Computed values

crystal  symmetry  method  remark  result
Na2Li2ZrO4  C2/m  DFT-r2SCAN  -  E$_{form}$ -2.5 eV atom⁻¹
Ti6Sn2Si  P-62m  DFT-r2SCAN  -  Fermi-level density of states g(E$_{F}$) in the presence of SOC 0.50 per eV per atom
Cr$_{4}$GaNiSe$_{8}$  F$\bar{4}$3m  DFT-r2SCAN  -  shear modulus μ 37.9 GPa; Young's modulus E 97.6 GPa; Poisson's ratio ν 0.29; mass per unit volume 5.63 g/cc; K 76.5 GPa; universal anisotropy index A^U 0.02
HgLaCsS$_{3}$  Cmcm  r2SCAN+rVV10  -  theoretical minimum direct band gap 2.32 eV; theoretical E$_{g}$ (with SOC) 2.29 eV
FrAmSe$_{2}$O$_{8}$  P$\bar{1}$  DFT-r2SCAN  -  zz component of the Fr electric-field-gradient tensor in its principal axis system 14.5 ×10²¹ V/m²; Fr quadrupolar asymmetry parameter η$_{Q}$ 0.15; zz component of the Se electric-field-gradient tensor in its principal axis system -5.91 ×10²¹ V/m²; Se quadrupolar asymmetry parameter η$_{Q}$ 0.04
LiV2Se4  C2/m  DFT-r2SCAN  -  worst-axis resistivity scaling figure of merit ρ$_{0}$ × λ 243 ×10⁻¹⁶ Ω m²; spin polarization P of the electric current 60 %
Bi$_{2}$InK$_{3}$  Ibam  r2SCAN shifted to the HSE06 gap + spin-orbit coupling  -  refractive index n$_{a}$ at 589 nm 2.80; b-axis refractive index at 589 nm 2.76; index of refraction along c at a wavelength of 589 nm 3.27
Ta6WRu3  P21/m  DFT-r2SCAN  -  unscreened plasma frequency 3.44 eV; Fermi velocity v$_{F}$ (rms) 4.83 ×10⁵ m/s; interconnect figure of merit ρλ 21.5 ×10⁻¹⁶ Ω m²; lowest free-carrier plasma energy 3.24 eV; ħω_p (max) 3.58 eV; resistivity scaling figure of merit ρλ for the best axis 20.0 ×10⁻¹⁶ Ω m²
InNb$_{4}$C$_{2}$S  P$\bar{6}$m2  DFT-r2SCAN  -  E$_{form}$ -0.7 eV atom⁻¹
K3TeCl  P21/m  r2SCAN+rVV10  -  zz component of the Te electric-field-gradient tensor in its principal axis system -7.63 ×10²¹ V/m²; Te quadrupolar asymmetry parameter η$_{Q}$ 0.67; zz component of the Cl electric-field-gradient tensor in its principal axis system 1.61 ×10²¹ V/m²; Cl quadrupolar asymmetry parameter η$_{Q}$ 0.82; size of the Cl NMR quadrupolar coupling C$_{Q}$ 3.18 MHz; highest Cl NQR frequency 1.76 MHz
Ti3ZnC2  P63/mmc  DFT-r2SCAN  metallic, and in good metals electrons carry most of the heat  electron thermal conductivity k$_{e}$ at room temperature (WF law) 31 W m-1 K-1; Pugh ratio (K/G) 1.53; longitudinal elastic wave velocity (v$_{l}$) 7.52 km s⁻¹; shear-wave speed c$_{s}$ 4.45 km s⁻¹; mean sound velocity v$_{m}$ 4.93 km s⁻¹; Θ$_{D}$ 631 K; κ$_{ph}$,min 1.7 W m-1 K-1
Pd3KRb4F12  Im-3m  DFT-r2SCAN  -  volume per atom 17 Å^3/atom
CuPt$_{6}$Rh  C2/m  DFT-r2SCAN  -  D(E$_{F}$) 1.31 per eV per atom
C$_{13}$H$_{8}$Co$_{2}$MoO$_{7}$  P$\bar{1}$  DFT-HSE06  -  theoretical E$_{gap}$ 2.4 eV
K$_{2}$SeBr$_{2}$Cl$_{4}$  I4/mmm  r2SCAN+rVV10  -  shortest Se–Cl bond length 2.41 angstrom; shortest Se–Br bond length 2.57 angstrom; shortest K–Br bond length 3.51 angstrom
In$_{2}$SiTe$_{6}$  C2/c  DFT-HSE06  -  theoretical minimum direct band gap 1.40 eV; theoretical E$_{g}$ (with SOC) 1.23 eV; theoretical spin-orbit-corrected direct band-gap energy 1.33 eV